With revPBE, we obtain for Zr2TiC3 (space group P-3m1) a mean density of states in a window of roughly ±0.2 eV centred on EF of 0.153 states/eV per atom.
Calculations on MoZrS4 (space group Cmmm) with TPSS yield a mean density of states in a window of roughly ±0.2 eV centred on EF of 0.772 states/eV per atom.
With r2SCAN meta-GGA, we obtain for VNbS4 (space group P-6m2) (-1.2% biaxial strain parallel to (0001)) a mean density of states in a window of roughly ±0.2 eV centred on EF of 0.424 states/eV per atom, a spin polarisation near the Fermi level of 7.43 % and a highest spin magnetic moment among all atomic sites of 1.081 μ_B.
Calculations on Ta2VSi6 (space group C222) with r2SCAN+rVV10 yield a mean density of states in a window of roughly ±0.2 eV centred on EF of 0.364 states/eV per atom.
With DFT (PBE), we obtain for HfMnPb2Si2 (space group C2/m) a mean density of states in a window of roughly ±0.2 eV centred on EF of 0.593 states/eV per atom, a spin polarisation near the Fermi level of -29.77 % and a highest spin magnetic moment among all atomic sites of 3.703 μ_B.
Calculations on LiHfZr2 (space group Pmm2) (P = 6 GPa) with DFT-LDA yield a mean density of states in a window of roughly ±0.2 eV centred on EF of 1.131 states/eV per atom and a Fermi-surface average of vF of 2.698 10⁵ m/s.
With PBE+D3(BJ), we obtain for GaBNP (space group P3m1) a mean density of states in a window of roughly ±0.2 eV centred on EF of 0.219 states/eV per atom.
With r2SCAN meta-GGA, we obtain for FeCoB2 (space group Amm2) a mean density of states in a window of roughly ±0.2 eV centred on EF of 0.547 states/eV per atom, a Fermi-surface average of vF of 2.203 10⁵ m/s, a spin polarisation near the Fermi level of -29.65 % and a highest spin magnetic moment among all atomic sites of 1.521 μ_B.
With DFT (PBEsol), we obtain for Mg2ScPO2 (space group I4/mmm) a mean density of states in a window of roughly ±0.2 eV centred on EF of 0.018 states/eV per atom.
In experiments on unstrained Fe0.5Ni0.5 (alloy, Fm-3m), the ordered moment is 2.54 μB (single crystal, for Fe, 300 K, disordered, neutron scattering). Calculations on L10 FeNi (space group P4/mmm) (uniaxially strained by -1% along [110]) with r2SCAN meta-GGA yield a mean density of states in a window of roughly ±0.2 eV centred on EF of 0.593 states/eV per atom, a Fermi-surface average of vF of 5.259 10⁵ m/s, a spin polarisation near the Fermi level of -55.09 %, a highest spin magnetic moment among all atomic sites of 2.942 μ_B, a strain energy per atom of 0.180 meV atom⁻¹ and a longitudinal stress in uniaxial tension (+) or compression (−) of -0.753 GPa.
Calculations on Ni3Cu3Sn2 (space group Pm) (+2% uniaxial strain along [100]) with PBEsol+SOC yield a mean density of states in a window of roughly ±0.2 eV centred on EF of 0.508 states/eV per atom.
Calculations on PtHgSeTe (space group P4/mmm) (on the lattice of PtPbSeTe) with r2SCAN meta-GGA yield a mean density of states in a window of roughly ±0.2 eV centred on EF of 0.531 states/eV per atom and a Fermi-surface average of vF of 8.257 10⁵ m/s.